Q: What does r2SCAN give for Ir2AuSn4 in #166?
A: The permittivity at 633 nm (ε1) is 0.88 and the permittivity at 633 nm (ε2) is 15.

Task: estimate the r2SCAN result for CaLaS2 in #123.
Answer: permittivity at 633 nm (ε1) 1.0 and permittivity at 633 nm (ε2) 1.5

Task: estimate the r2SCAN+rVV10 result for CuTa2Se5 in Cmcm.
Answer: permittivity at 633 nm (ε1) 5.1 and permittivity at 633 nm (ε2) 13

Task: estimate the r2SCAN result for Y4IrSeS2 in #10.
Answer: permittivity at 633 nm (ε1) 5.0 and permittivity at 633 nm (ε2) 3.0

Task: estimate the r2SCAN result for Y2Pt3Si5 in Ibam.
Answer: permittivity at 633 nm (ε1) 4.9 and permittivity at 633 nm (ε2) 17

Q: What does r2SCAN give for Ti4PdSi in P4/mcc?
A: The permittivity at 633 nm (ε1) is -2.3 and the permittivity at 633 nm (ε2) is 19.

Q: What does r2SCAN give for AgAuZn in #194?
A: The permittivity at 633 nm (ε1) is -22 and the permittivity at 633 nm (ε2) is 9.1.

Q: What does r2SCAN give for MgRh6As4 in P-6m2?
A: The permittivity at 633 nm (ε1) is 5.1 and the permittivity at 633 nm (ε2) is 17.